Calculated properties

At the r2SCAN on r2SCAN+rVV10 geometries level, a surface O atom (bonded to H and Si, and to Hf of the adsorbate; level with the adsorbate-free surface's top heavy atom) beside the adsorbed product of the step Hf-O-H* + SiMe3(NMe2) → Hf-O-SiMe3* + HNMe2 (earlier: HfCl4 binds at O-H and loses Cl as HCl, then H2O replaces the grafted group's Cl with OH, releasing HCl (three times)) on (101) face of alpha-cristobalite SiO2 carrying 4.9 hydroxyls per square nanometre as single silanols (at a coverage of 0.61/nm²) (remark: the product may have lower forms) shows an O Bader charge (ground state) of -1.49 e and a Bader charge of O with the core hole (hole charge included) of -0.90 e.